Relaxed structures from a DFT study of CH adsorbed on Si-terminated tetragonal WSi2(112) precovered with 12.1 N per nm²

They can include metastable forms and reference structures, such as a clean host or a free molecule. Learned potentials proposed many of the starting structures, and made any amorphous part.

A slab (N15Si60W24), relaxed in rev-vdW-DF2 with the first 48 atoms held:
99
Lattice="12.8777 0 0 -3.2607 9.6582 0 0 0 22.5" pbc="T T F"
Si 3.079 3.092 6
Si 9.518 3.092 6
Si -0.154 6.311 6
Si 6.285 6.311 6
Si 3.051 9.531 6
Si 9.49 9.531 6
Si 5.51 2.3 6.67
Si 11.949 2.3 6.67
Si 2.276 5.519 6.67
Si 8.715 5.519 6.67
Si -0.957 8.739 6.67
Si 5.482 8.739 6.67
W 1.479 1.485 7.322
W 7.918 1.485 7.322
W 4.685 4.705 7.322
W 11.124 4.705 7.322
W 1.451 7.924 7.322
W 7.89 7.924 7.322
Si 3.887 0.671 7.973
Si 10.326 0.671 7.973
Si 0.654 3.89 7.973
Si 7.093 3.89 7.973
Si 3.86 7.109 7.973
Si 10.299 7.109 7.973
Si 3.085 3.098 8.643
Si 9.524 3.098 8.643
Si -0.148 6.317 8.643
Si 6.29 6.317 8.643
Si 3.057 9.537 8.643
Si 9.496 9.537 8.643
W 5.493 2.283 9.294
W 11.932 2.283 9.294
W 2.26 5.503 9.294
W 8.699 5.503 9.294
W -0.973 8.722 9.294
W 5.465 8.722 9.294
Si 1.462 1.468 9.946
Si 7.901 1.468 9.946
Si 4.668 4.688 9.946
Si 11.107 4.688 9.946
Si 1.435 7.907 9.946
Si 7.874 7.907 9.946
Si 3.893 0.676 10.616
Si 10.332 0.676 10.616
Si 0.66 3.896 10.616
Si 7.099 3.896 10.616
Si 3.866 7.115 10.616
Si 10.304 7.115 10.616
W 3.094 3.078 11.244
W 9.542 3.104 11.223
W 3.059 9.519 11.184
W 9.485 9.548 11.248
W -0.181 6.336 11.322
W 6.29 6.34 11.37
Si 8.656 5.458 11.948
Si -0.976 8.863 11.881
Si 5.521 2.214 12.011
Si 2.262 5.45 11.954
Si 5.382 8.717 11.989
Si 11.865 2.209 12.112
Si 1.547 7.938 12.338
Si 7.941 1.552 12.412
Si 8.085 7.868 12.513
Si 11.236 4.623 12.583
Si 4.657 4.836 12.605
Si 1.39 1.585 12.755
W -2.401 7.258 13.141
W 3.743 7.13 13.201
W 4.019 0.571 13.258
W 0.695 3.941 13.257
W 7.149 3.855 13.317
W 10.09 0.595 13.366
Si -0.045 6.874 13.948
N 10.507 5.474 13.975
N 5.191 4.095 14.09
N 2.122 0.952 14.206
N 7.522 8.284 14.198
Si 6.642 6.66 14.319
Si 3.92 3.005 14.473
Si 2.36 5.492 14.605
Si 2.301 8.654 14.553
Si -1.176 8.989 14.65
Si 8.912 2.287 14.657
N 2.429 3.772 14.72
Si 9.161 4.709 14.685
N 0.632 5.552 14.743
Si 4.929 8.944 14.71
Si 11.64 2.734 14.861
N 0.49 8.431 14.85
N 7.688 5.49 14.967
N 5.167 7.247 14.957
Si 8.782 9.137 15.015
N 11.51 1.026 15.133
N -2.66 8.316 15.137
N 7.314 2.573 15.18
N 4.498 1.628 15.278
Si 6.145 1.431 15.38
N 10.041 3.366 15.465
N 3.444 9.5 15.621

A slab (N15Si60W24), relaxed in rev-vdW-DF2 with the first 48 atoms held:
99
Lattice="12.8777 0 0 -3.2607 9.6582 0 0 0 22.5" pbc="T T F"
Si 3.079 3.092 6
Si 9.518 3.092 6
Si -0.154 6.311 6
Si 6.285 6.311 6
Si 3.051 9.531 6
Si 9.49 9.531 6
Si 5.51 2.3 6.67
Si 11.949 2.3 6.67
Si 2.276 5.519 6.67
Si 8.715 5.519 6.67
Si -0.957 8.739 6.67
Si 5.482 8.739 6.67
W 1.479 1.485 7.322
W 7.918 1.485 7.322
W 4.685 4.705 7.322
W 11.124 4.705 7.322
W 1.451 7.924 7.322
W 7.89 7.924 7.322
Si 3.887 0.671 7.973
Si 10.326 0.671 7.973
Si 0.654 3.89 7.973
Si 7.093 3.89 7.973
Si 3.86 7.109 7.973
Si 10.299 7.109 7.973
Si 3.085 3.098 8.643
Si 9.524 3.098 8.643
Si -0.148 6.317 8.643
Si 6.29 6.317 8.643
Si 3.057 9.537 8.643
Si 9.496 9.537 8.643
W 5.493 2.283 9.294
W 11.932 2.283 9.294
W 2.26 5.503 9.294
W 8.699 5.503 9.294
W -0.973 8.722 9.294
W 5.465 8.722 9.294
Si 1.462 1.468 9.946
Si 7.901 1.468 9.946
Si 4.668 4.688 9.946
Si 11.107 4.688 9.946
Si 1.435 7.907 9.946
Si 7.874 7.907 9.946
Si 3.893 0.676 10.616
Si 10.332 0.676 10.616
Si 0.66 3.896 10.616
Si 7.099 3.896 10.616
Si 3.866 7.115 10.616
Si 10.304 7.115 10.616
W 9.545 3.069 11.234
W 3.046 9.53 11.172
W 3.062 3.095 11.267
W -0.121 6.311 11.3
W 9.489 9.551 11.256
W 6.3 6.354 11.367
Si 2.283 5.522 11.856
Si -1.013 8.759 11.922
Si 5.496 2.213 12.014
Si 8.692 5.426 12.012
Si 5.362 8.751 11.967
Si 11.838 2.203 12.076
Si 1.508 7.965 12.347
Si 7.878 1.56 12.422
Si 11.195 4.751 12.524
Si 8.088 7.861 12.5
Si 1.471 1.497 12.645
Si 4.632 4.884 12.582
W 3.94 0.572 13.249
W 10.411 7.03 13.178
W 3.72 7.185 13.194
W 7.071 3.893 13.27
W 9.992 0.641 13.465
W 0.718 3.916 13.467
Si -0.186 6.812 13.991
N 5.144 4.154 14.072
N 7.452 8.292 14.133
N 2.026 0.933 14.192
Si 6.53 6.691 14.28
Si 3.918 3.011 14.395
Si 8.725 2.565 14.521
N -0.297 2.96 14.583
Si 9.207 5.174 14.564
Si 2.478 5.597 14.646
Si 2.213 8.68 14.559
Si -1.33 8.955 14.604
N 2.479 3.869 14.66
N 0.757 5.607 14.693
N 0.382 8.42 14.788
Si 4.852 8.995 14.755
N 7.554 5.489 14.911
Si 11.066 2.424 15.018
N 5.098 7.301 14.99
Si 8.622 9.109 15.114
N 7.192 2.657 15.222
N -2.795 8.346 15.204
N 4.425 1.649 15.262
N 9.89 3.657 15.33
Si 6.074 1.474 15.399
N 11.094 0.827 15.596
N 3.348 9.531 15.634

A slab (N15Si60W24), relaxed in rev-vdW-DF2 with the first 48 atoms held:
99
Lattice="12.8777 0 0 -3.2607 9.6582 0 0 0 22.5" pbc="T T F"
Si 3.079 3.092 6
Si 9.518 3.092 6
Si -0.154 6.311 6
Si 6.285 6.311 6
Si 3.051 9.531 6
Si 9.49 9.531 6
Si 5.51 2.3 6.67
Si 11.949 2.3 6.67
Si 2.276 5.519 6.67
Si 8.715 5.519 6.67
Si -0.957 8.739 6.67
Si 5.482 8.739 6.67
W 1.479 1.485 7.322
W 7.918 1.485 7.322
W 4.685 4.705 7.322
W 11.124 4.705 7.322
W 1.451 7.924 7.322
W 7.89 7.924 7.322
Si 3.887 0.671 7.973
Si 10.326 0.671 7.973
Si 0.654 3.89 7.973
Si 7.093 3.89 7.973
Si 3.86 7.109 7.973
Si 10.299 7.109 7.973
Si 3.085 3.098 8.643
Si 9.524 3.098 8.643
Si -0.148 6.317 8.643
Si 6.29 6.317 8.643
Si 3.057 9.537 8.643
Si 9.496 9.537 8.643
W 5.493 2.283 9.294
W 11.932 2.283 9.294
W 2.26 5.503 9.294
W 8.699 5.503 9.294
W -0.973 8.722 9.294
W 5.465 8.722 9.294
Si 1.462 1.468 9.946
Si 7.901 1.468 9.946
Si 4.668 4.688 9.946
Si 11.107 4.688 9.946
Si 1.435 7.907 9.946
Si 7.874 7.907 9.946
Si 3.893 0.676 10.616
Si 10.332 0.676 10.616
Si 0.66 3.896 10.616
Si 7.099 3.896 10.616
Si 3.866 7.115 10.616
Si 10.304 7.115 10.616
W 9.551 3.083 11.239
W 3.052 9.518 11.167
W 9.485 9.561 11.245
W 3.069 3.064 11.27
W -0.152 6.287 11.354
W 6.279 6.358 11.372
Si 2.319 5.436 11.891
Si 8.692 5.483 11.938
Si -0.975 8.801 11.88
Si 5.35 8.725 11.984
Si 11.809 2.185 12.102
Si 5.472 2.269 12.106
Si 1.584 7.899 12.329
Si 7.894 1.548 12.387
Si 8.101 7.857 12.48
Si 1.399 1.558 12.563
Si 11.075 4.712 12.65
Si 4.773 4.711 12.723
W -2.413 7.189 13.105
W 7.166 3.907 13.194
W 3.761 7.044 13.237
W 4.023 0.526 13.254
W 9.973 0.591 13.504
W 0.62 3.896 13.471
Si -0.082 6.861 13.921
N 7.482 8.248 14.122
N 2.024 0.969 14.192
N 10.494 5.398 14.19
Si 6.558 6.64 14.237
Si 8.579 2.336 14.643
N -0.506 3.066 14.608
Si 2.27 8.575 14.576
Si -1.265 8.91 14.574
Si 3.015 2.317 14.733
Si 2.452 5.508 14.658
N 0.733 5.619 14.708
N 2.348 3.801 14.818
Si 9.079 4.7 14.796
N 0.442 8.433 14.806
Si 4.854 8.928 14.781
N 7.571 5.461 14.913
N 6.941 2.59 15.015
N 5.149 7.242 15.006
Si 8.653 9.034 15.118
Si 5.896 1.331 15.167
Si 10.964 2.347 15.174
N -2.735 8.337 15.196
N 4.272 1.524 15.429
N 11.141 0.737 15.623
N 3.355 9.487 15.643
N 9.632 3.295 15.747

A slab (N15Si60W24), relaxed in rev-vdW-DF2 with the first 48 atoms held:
99
Lattice="12.8777 0 0 -3.2607 9.6582 0 0 0 22.5" pbc="T T F"
Si 3.079 3.092 6
Si 9.518 3.092 6
Si -0.154 6.311 6
Si 6.285 6.311 6
Si 3.051 9.531 6
Si 9.49 9.531 6
Si 5.51 2.3 6.67
Si 11.949 2.3 6.67
Si 2.276 5.519 6.67
Si 8.715 5.519 6.67
Si -0.957 8.739 6.67
Si 5.482 8.739 6.67
W 1.479 1.485 7.322
W 7.918 1.485 7.322
W 4.685 4.705 7.322
W 11.124 4.705 7.322
W 1.451 7.924 7.322
W 7.89 7.924 7.322
Si 3.887 0.671 7.973
Si 10.326 0.671 7.973
Si 0.654 3.89 7.973
Si 7.093 3.89 7.973
Si 3.86 7.109 7.973
Si 10.299 7.109 7.973
Si 3.085 3.098 8.643
Si 9.524 3.098 8.643
Si -0.148 6.317 8.643
Si 6.29 6.317 8.643
Si 3.057 9.537 8.643
Si 9.496 9.537 8.643
W 5.493 2.283 9.294
W 11.932 2.283 9.294
W 2.26 5.503 9.294
W 8.699 5.503 9.294
W -0.973 8.722 9.294
W 5.465 8.722 9.294
Si 1.462 1.468 9.946
Si 7.901 1.468 9.946
Si 4.668 4.688 9.946
Si 11.107 4.688 9.946
Si 1.435 7.907 9.946
Si 7.874 7.907 9.946
Si 3.893 0.676 10.616
Si 10.332 0.676 10.616
Si 0.66 3.896 10.616
Si 7.099 3.896 10.616
Si 3.866 7.115 10.616
Si 10.304 7.115 10.616
W 3.1 3.063 11.232
W 9.529 3.127 11.216
W 3.054 9.525 11.173
W -0.181 6.329 11.323
W 6.299 6.316 11.287
W 9.494 9.525 11.343
Si 8.663 5.467 11.923
Si -0.973 8.789 11.912
Si 5.525 2.23 11.993
Si 2.293 5.424 11.956
Si 5.358 8.73 12.035
Si 11.888 2.271 12.108
Si 1.597 7.89 12.336
Si 7.93 1.573 12.393
Si 7.741 8.099 12.492
Si 11.218 4.646 12.614
Si 4.696 4.791 12.625
Si 1.418 1.603 12.731
W 4.109 0.528 13.242
W 10.148 0.747 13.191
W 0.703 3.949 13.248
W 3.82 7.077 13.182
W 10.358 7.3 13.345
W 7.157 3.844 13.383
Si -0.073 6.854 13.924
N 10.434 5.452 14.014
N 5.188 4.019 14.117
N 8.246 7.546 14.143
N 2.243 1.043 14.174
Si 3.916 2.932 14.526
Si 6.912 6.427 14.53
Si 2.402 8.579 14.528
Si 2.39 5.468 14.593
Si 5.124 8.853 14.632
Si 8.893 9.138 14.553
Si 8.94 2.217 14.665
N 2.445 3.752 14.741
N 0.655 5.554 14.72
Si 11.648 2.591 14.799
Si 9.212 4.582 14.814
N 0.54 8.392 14.83
Si -1.023 9.146 14.78
N 5.438 7.18 14.899
N 11.502 0.89 15.096
N 7.324 2.464 15.122
N -2.505 8.46 15.131
Si 6.198 1.299 15.348
N 4.55 1.535 15.28
N 7.687 5.141 15.276
N 10.088 3.246 15.52
N 3.578 9.392 15.584

A slab (CHN15Si60W24), relaxed in rev-vdW-DF2 with the first 48 atoms held:
101
Lattice="12.8777 0 0 -3.2607 9.6582 0 0 0 22.5" pbc="T T F"
Si 3.079 3.092 6
Si 9.518 3.092 6
Si -0.154 6.311 6
Si 6.285 6.311 6
Si 3.051 9.531 6
Si 9.49 9.531 6
Si 5.51 2.3 6.67
Si 11.949 2.3 6.67
Si 2.276 5.519 6.67
Si 8.715 5.519 6.67
Si -0.957 8.739 6.67
Si 5.482 8.739 6.67
W 1.479 1.485 7.322
W 7.918 1.485 7.322
W 4.685 4.705 7.322
W 11.124 4.705 7.322
W 1.451 7.924 7.322
W 7.89 7.924 7.322
Si 3.887 0.671 7.973
Si 10.326 0.671 7.973
Si 0.654 3.89 7.973
Si 7.093 3.89 7.973
Si 3.86 7.109 7.973
Si 10.299 7.109 7.973
Si 3.085 3.098 8.643
Si 9.524 3.098 8.643
Si -0.148 6.317 8.643
Si 6.29 6.317 8.643
Si 3.057 9.537 8.643
Si 9.496 9.537 8.643
W 5.493 2.283 9.294
W 11.932 2.283 9.294
W 2.26 5.503 9.294
W 8.699 5.503 9.294
W -0.973 8.722 9.294
W 5.465 8.722 9.294
Si 1.462 1.468 9.946
Si 7.901 1.468 9.946
Si 4.668 4.688 9.946
Si 11.107 4.688 9.946
Si 1.435 7.907 9.946
Si 7.874 7.907 9.946
Si 3.893 0.676 10.616
Si 10.332 0.676 10.616
Si 0.66 3.896 10.616
Si 7.099 3.896 10.616
Si 3.866 7.115 10.616
Si 10.304 7.115 10.616
W 9.523 3.125 11.21
W 3.057 9.53 11.188
W 3.087 3.061 11.256
W -0.142 6.322 11.346
W 6.281 6.327 11.28
W 9.485 9.52 11.35
Si 8.646 5.453 11.943
Si -0.957 8.778 11.905
Si 5.539 2.224 11.994
Si 2.296 5.414 12.035
Si 11.873 2.265 12.078
Si 5.325 8.657 12.06
Si 7.91 1.596 12.385
Si 4.743 4.667 12.424
Si 1.742 7.9 12.477
Si 7.73 8.104 12.471
Si 11.183 4.639 12.592
Si 1.411 1.549 12.729
W 4.025 0.599 13.16
W 10.111 0.749 13.182
W 0.631 3.894 13.234
W 10.36 7.312 13.331
W 7.114 3.91 13.376
W 3.983 6.864 13.399
Si -0.102 6.82 13.875
N 10.417 5.458 13.991
N 4.968 4.371 14.133
N 8.279 7.563 14.103
N 2.201 0.991 14.189
Si 3.825 3.06 14.419
Si 8.933 9.16 14.511
Si 8.901 2.241 14.646
Si 6.972 6.477 14.555
Si 5.17 8.941 14.569
Si 11.601 2.567 14.723
Si -1.024 9.083 14.744
Si 9.202 4.604 14.799
N 0.394 5.46 14.753
N 0.571 8.4 14.823
N 2.28 3.623 14.861
Si 2.359 8.18 14.927
N 5.569 7.321 14.967
N 11.484 0.877 15.081
Si 6.169 1.345 15.133
N 4.546 1.657 15.095
N 7.306 2.518 15.158
Si 1.993 5.23 15.191
N -2.509 8.434 15.155
N 7.682 5.156 15.295
N 3.525 9.43 15.326
N 10.069 3.253 15.484
C 3.001 6.628 15.565
H 3.833 6.614 16.271

A slab (CHN15Si60W24), relaxed in rev-vdW-DF2 with the first 48 atoms held:
101
Lattice="12.8777 0 0 -3.2607 9.6582 0 0 0 22.5" pbc="T T F"
Si 3.079 3.092 6
Si 9.518 3.092 6
Si -0.154 6.311 6
Si 6.285 6.311 6
Si 3.051 9.531 6
Si 9.49 9.531 6
Si 5.51 2.3 6.67
Si 11.949 2.3 6.67
Si 2.276 5.519 6.67
Si 8.715 5.519 6.67
Si -0.957 8.739 6.67
Si 5.482 8.739 6.67
W 1.479 1.485 7.322
W 7.918 1.485 7.322
W 4.685 4.705 7.322
W 11.124 4.705 7.322
W 1.451 7.924 7.322
W 7.89 7.924 7.322
Si 3.887 0.671 7.973
Si 10.326 0.671 7.973
Si 0.654 3.89 7.973
Si 7.093 3.89 7.973
Si 3.86 7.109 7.973
Si 10.299 7.109 7.973
Si 3.085 3.098 8.643
Si 9.524 3.098 8.643
Si -0.148 6.317 8.643
Si 6.29 6.317 8.643
Si 3.057 9.537 8.643
Si 9.496 9.537 8.643
W 5.493 2.283 9.294
W 11.932 2.283 9.294
W 2.26 5.503 9.294
W 8.699 5.503 9.294
W -0.973 8.722 9.294
W 5.465 8.722 9.294
Si 1.462 1.468 9.946
Si 7.901 1.468 9.946
Si 4.668 4.688 9.946
Si 11.107 4.688 9.946
Si 1.435 7.907 9.946
Si 7.874 7.907 9.946
Si 3.893 0.676 10.616
Si 10.332 0.676 10.616
Si 0.66 3.896 10.616
Si 7.099 3.896 10.616
Si 3.866 7.115 10.616
Si 10.304 7.115 10.616
W 3.069 3.062 11.241
W 9.514 3.122 11.23
W 6.256 6.337 11.233
W 3.08 9.545 11.193
W -0.151 6.323 11.349
W 9.497 9.508 11.322
Si 5.491 2.269 11.947
Si 8.644 5.48 11.918
Si -0.962 8.77 11.92
Si 2.269 5.415 12.047
Si 11.885 2.256 12.064
Si 5.332 8.648 12.127
Si 4.695 4.668 12.398
Si 7.934 1.58 12.488
Si 1.732 7.934 12.477
Si 7.754 8.046 12.485
Si 11.151 4.623 12.61
Si 1.4 1.579 12.74
W 4.021 0.649 13.206
W 10.218 0.679 13.167
W 0.612 3.914 13.243
W 7.031 4.053 13.247
W 10.337 7.255 13.335
W 3.989 6.839 13.41
Si -0.134 6.827 13.876
N 4.891 4.535 14.14
N 10.403 5.397 14.051
N 8.258 7.432 14.126
N 2.163 0.987 14.194
N 7.333 2.187 14.298
Si 5.987 1.161 14.64
Si 3.835 3.208 14.564
Si 6.978 6.309 14.596
Si 8.861 9.034 14.59
Si 11.607 2.494 14.706
Si 5.092 8.899 14.683
Si -1.063 9.078 14.735
Si 8.98 1.876 14.78
Si 9.171 4.476 14.751
N 0.315 5.459 14.768
N 2.261 3.708 14.929
Si 2.31 8.17 14.921
N 0.522 8.388 14.878
N 11.521 0.817 15.113
N -2.527 8.379 15.147
N 4.552 1.833 15.204
Si 1.936 5.322 15.155
C 5.519 7.216 15.172
N 7.658 4.936 15.322
N 3.462 9.422 15.374
N 9.963 3.107 15.47
N 2.85 6.665 15.487
H 5.033 6.788 16.056

A slab (N15Si60W24), relaxed in rev-vdW-DF2 with the first 48 atoms held:
99
Lattice="12.8777 0 0 -3.2607 9.6582 0 0 0 22.5" pbc="T T F"
Si 3.079 3.092 6
Si 9.518 3.092 6
Si -0.154 6.311 6
Si 6.285 6.311 6
Si 3.051 9.531 6
Si 9.49 9.531 6
Si 5.51 2.3 6.67
Si 11.949 2.3 6.67
Si 2.276 5.519 6.67
Si 8.715 5.519 6.67
Si -0.957 8.739 6.67
Si 5.482 8.739 6.67
W 1.479 1.485 7.322
W 7.918 1.485 7.322
W 4.685 4.705 7.322
W 11.124 4.705 7.322
W 1.451 7.924 7.322
W 7.89 7.924 7.322
Si 3.887 0.671 7.973
Si 10.326 0.671 7.973
Si 0.654 3.89 7.973
Si 7.093 3.89 7.973
Si 3.86 7.109 7.973
Si 10.299 7.109 7.973
Si 3.085 3.098 8.643
Si 9.524 3.098 8.643
Si -0.148 6.317 8.643
Si 6.29 6.317 8.643
Si 3.057 9.537 8.643
Si 9.496 9.537 8.643
W 5.493 2.283 9.294
W 11.932 2.283 9.294
W 2.26 5.503 9.294
W 8.699 5.503 9.294
W -0.973 8.722 9.294
W 5.465 8.722 9.294
Si 1.462 1.468 9.946
Si 7.901 1.468 9.946
Si 4.668 4.688 9.946
Si 11.107 4.688 9.946
Si 1.435 7.907 9.946
Si 7.874 7.907 9.946
Si 3.893 0.676 10.616
Si 10.332 0.676 10.616
Si 0.66 3.896 10.616
Si 7.099 3.896 10.616
Si 3.866 7.115 10.616
Si 10.304 7.115 10.616
W 9.513 3.113 11.235
W 3.076 9.535 11.188
W 3.073 3.063 11.258
W 6.266 6.337 11.271
W 9.493 9.522 11.308
W -0.16 6.327 11.356
Si 8.657 5.474 11.902
Si -0.978 8.766 11.929
Si 5.495 2.231 11.953
Si 2.264 5.431 12.039
Si 5.365 8.669 12.026
Si 11.872 2.264 12.065
Si 4.731 4.618 12.364
Si 7.9 1.574 12.491
Si 1.727 7.944 12.497
Si 7.786 8.079 12.476
Si 11.133 4.636 12.633
Si 1.378 1.591 12.742
W 4.001 0.636 13.218
W 10.196 0.696 13.188
W 7.041 3.994 13.19
W 0.6 3.939 13.256
W 4.062 6.818 13.43
W 10.291 7.268 13.365
Si -0.147 6.868 13.886
N 4.848 4.572 14.113
N 10.353 5.416 14.068
N 2.138 0.981 14.188
N 8.125 7.472 14.165
N 7.297 2.192 14.338
Si 6.703 6.344 14.313
Si 3.792 3.218 14.516
Si 4.958 8.882 14.55
Si 5.944 1.189 14.668
Si 11.557 2.548 14.739
Si 9.071 4.533 14.745
Si 8.776 9.04 14.653
Si 8.946 1.916 14.775
N 0.337 5.506 14.771
Si -1.11 9.082 14.76
N 2.23 3.722 14.924
Si 2.283 8.166 14.886
N 0.474 8.394 14.927
N 11.492 0.863 15.129
N 7.493 5.027 15.121
N 4.509 1.87 15.207
Si 1.961 5.347 15.152
N -2.593 8.401 15.158
N 3.416 9.428 15.357
N 9.874 3.171 15.495
N 2.929 6.676 15.453
